DFT results

We ran r2SCAN+rVV10 on the reaction O-H* + Mn(EtCp)2 → O-Mn(EtCp)* + EtCpH (first ligand exchange) on hydroxylated alpha-Al<sub>2</sub>O<sub>3</sub> (0001) surface with 15.3 bridging OH groups per square nanometre (surface supercell of 1.37 nm²) and found that its length of the new Mn-O bond in the product is 2.19 Å.